rock salt AlN with Ca on 25% of the cation sites and Hf on 25% of the cation sites, stress-free, one quasi-random Al24Ca12Hf12N48 cell; r2SCAN+rVV10; cell volume divided by the number of cation sites: 21.92 Å^3